DFT-r2SCAN predicts that gallium on the hafnium site near the interface of a-HfO$_2$ on a-InGaZn$_4$O$_7$ (1.0 Å into the amorphous HfO2 from interface 1, at a site bonded to 7 O, Fermi level at the VBM of amorphous InGaZn4O7, against α-Ga and hcp Hf) (remark: one site in one model; not checked against measurements) has an E^f (q = 0) of 7.81 eV and an E^f (q = -1) of 7.77 eV.
TASK on r²SCAN geometries gives Sn-substituted InAs (F-43m, 1.56% Sn occupancy on the As site, 2.8×10²⁰ cm⁻³) (without spin-orbit coupling, r2SCAN+rVV10 cell size and shape kept as before doping, periodically spaced neutral dopants) (remark: not checked against measurements; its carriers are neither clearly free nor bound; the valence band edge is ill-defined) a valence band edge shift due to doping (lowest split component) of -0.226 eV, a weight of the lowest split VBM level in the spectral function of 31 %, a change in energy with doping of the next-to-lowest level arising from valence band edge splitting of 0.171 eV and a spectral weight in the next-to-lowest level arising from valence band edge splitting of 68 %.
DFT-r2SCAN predicts that a single O vacancy near where Al$_2$O$_3$ meets the In-terminated (001) face of InP (3.5 Å into the amorphous Al2O3 from interface 1, the upper cation-terminated (001) face of InP against Al2O3, at a site bonded to 3 Al, Fermi level at the VBM of InP, against O2 molecules) (remark: one site in one model; includes a wider rearrangement of the stack; a lower structure may be missing; not checked against measurements) has an E^f (q = +2) of 4.24 eV.
HISS predicts that V_O + H near the interface of a-HfO$_2$ on a-Al$_2$O$_3$ (a-HfO$_2$ side of interface 1, d = 5.5 Å) (remark: one site in one model; includes a wider rearrangement of the stack; not checked against measurements) has a detachment energy of hydrogen as a free atom, with the charge state staying at +1 of 3.73 eV and a detachment energy of hydrogen as a free atom when the Fermi level lies at the conduction band edge of amorphous HfO$_2$ of 2.20 eV.
DFT-PBEsol gives Ru$_{65}$Zr$_{35}$ in the amorphous state (formed by rapid cooling of the melt) (remark: a learned potential made the glass) a Zr–Zr distance of closest approach of 2.82 Å, a separation of the closest Zr–Ru pair of 2.42 Å and a Ru–Ru distance of closest approach of 2.33 Å.
DFT-r2SCAN predicts that the Au$_\text{Al}$ defect in alpha-Al$_2$O$_3$ (spin state with total moment 0 μB for defect charge +2 and 1 μB for defect charge +1) (remark: this method missed its lab check) has a (2+/+) charge transition level above the VBM of 1.19 eV and a (2+/+) charge transition level below the CBM of 5.96 eV.
DFT-PBEsol gives polar o-Hf$_{0.5}$Zr$_{0.5}$O$_2$ with 3.12% of the cations replaced by Ba and 1.56% of the O sites left vacant as compensation (Zr$_{16}$Hf$_{15}$BaO$_{63}$ SQS (one configuration), (111) film strained biaxially by -2%, collective polarization reversal with role reversal of polar and spacer layers) (remark: not checked against measurements) a switching barrier E$_b$ of 48.5 meV per formula unit, a ΔE between final and initial polarization states, E$_{final}$ − E$_{initial}$, with dopants kept on their original sites of 37.5 meV per formula unit and a P$_s$ along c (ΔP/2) of 51.0 μC/cm2.
r²SCAN+rVV10 gives an O atom (bonded to H and C, and to 2 Ta of the surface) of intact adsorbed iPrOH on clean (110) surface of tantalum (adsorption density 0.81 nm⁻²) (remark: at best metastable, as a reacted form is lower) a bond length d(O-H) of 0.98 Å, a bond length d(O-C) of 1.51 Å, a minimum O–Ta bond distance to the substrate of 2.36 Å, a maximum bond length r$_{max}$(O–Ta_surf) of 2.39 Å and a height relative to the topmost heavy atom of the surface before adsorption of 1.9 Å.
DFT-r2SCAN gives the Mo$_\text{Ru}$ defect in Ru (space group P6$_3$/mmc) (96-atom host supercell) an intermediate principal value of the double-force tensor of 3.9 eV and a largest eigenvalue of the elastic dipole tensor of 4.8 eV.
harmonic transition-state theory on rev-vdW-DF2 predicts that the decomposition of surface-bound Mo(PF$_3$)$_6$ to surface-bound Mo(PF$_3$)$_5$ and PF$_3$ on silicon-terminated Mo$_5$Si$_3$(110) (remark: this method missed its lab check on barriers) has a log10(k$_1$/s⁻¹), forward step, T = 200 °C of -0.8, a log10(k$_1$/s⁻¹), forward step, T = 300 °C of 1.7, a log10(k$_1$/s⁻¹), forward step, T = 400 °C of 3.4, a log₁₀(k_−1/s⁻¹), reverse step, per site with θ = 1 for each reacting adsorbate, T = 300 °C of -4.8 and a log10 of the reaction probability per gas-surface collision at 300 °C of -12.2.
DFT-HSE06 predicts that an N vacancy near the interface of SiO2 on Si3N4 (model 2) (within a-Si$_3$N$_4$, 4.9 Å beyond interface 2, first shell of 3 Si) (remark: one site in one model; the carrier is trapped on other atoms nearby; its rebonding leaves an atom further out short of a bond) has a net spin magnetic moment in charge state +2 of 1 Bohr magnetons, a d$_{min}$(Si–Si) across the vacancy, q = +2 of 2.94 Å and a largest atomic Hirshfeld spin population, on Si, charge state +2 of 0.51 Bohr magnetons.
r²SCAN+rVV10 predicts that the reaction HfH4* → Hf vacancy + HfH4(g) at a top Hf atom (originally bonded to 6 F) on amorphous-phase HfOF$_2$ (surface unit cell of 1.39 nm²) (remark: not checked against measurements; one site of one small amorphous model) has an energy to desorb the etch product of 4.83 eV.
PBEsol on HSE06 geometries predicts that the Co$_\text{Zr}$ defect in m-ZrO$_2$ (q = -1, S = 2, approximate C1 symmetry) has an integrated spin density summed over all Co sites of 2.94 electrons, an integrated spin density summed over all O sites of 1.01 electrons and an integrated spin density summed over all Zr sites of 0.06 electrons.
r²SCAN ΔSCF on r²SCAN+rVV10 geometries predicts that a C atom (in C8H19N2Ta; bonded to 3 H and C; one of 5 alike) of the adsorbed product of the step O-H* + O-Ta(NtBu)(NEt2)2* → (O)2Ta(NtBu)(NEt2)* + HNEt2 (earlier: Ta(NtBu)(NEt2)3 binds at O-H and loses NEt2 as HNEt2) on amorphous InGaZnO$_4$ with a surface OH density of 6.9 nm⁻² (adsorption density 0.86 nm⁻²) (remark: not checked against measurements; one small patch, and a learned potential made the glass; the surface is metastable, as it has a lower form; the product may have lower forms) has a core-level C 1s binding-energy shift (relative to C bonded to 3 H and C in gaseous Ta(NtBu)(NEt2)3, C-C 1.53 Å) of -0.81 eV, an initial-state part of the C 1s shift (relative to C bonded to 3 H and C in gaseous Ta(NtBu)(NEt2)3, C-C 1.53 Å) of -0.09 eV and a final-state (screening) part of the C 1s shift (relative to C bonded to 3 H and C in gaseous Ta(NtBu)(NEt2)3, C-C 1.53 Å) of -0.72 eV.
DFT-PBEsol predicts that Ru substituting for Si at the coincidence interface of C54 TiSi$_2$(001) with Si-terminated 3C-SiC(111) (1 solute atom/0.59 nm², supercell matching 3:7 surface cells, rotation θ = 10.7°, ε(SiC) = 1.6%, 1%, with a < b < c) (remark: not checked against measurements; an idealized interface, with no sites tried inside the SiC) has a min E$_{seg}$ vs. substitutional solute in bulk TiSi$_2$ (E$_{seg}$ < 0: segregation favored) of -3.24 eV.
DFT-r2SCAN gives the Hg$_\text{Ti}$ defect in tetragonal SrTiO$_3$ (charge -2, atom: O with 1 Ti at 1.80 Å, 1 Hg at 2.23 Å and 3 Sr at 2.49 to 2.91 Å, 2.2 Å from the defect) a ground-state q$_{Bader}$(O) of -1.22 e and a defect-induced change in the Bader charge on oxygen of 0.09 e.